Calculated properties

DFT (r2SCAN) predicts that oxygen diffusion along the (001) Σ5 twist boundary in fcc Ir (remark: this method missed its lab check) has an O interstitial migration barrier along [310] of 1.67 eV and an O interstitial migration barrier along [-130] of 1.67 eV.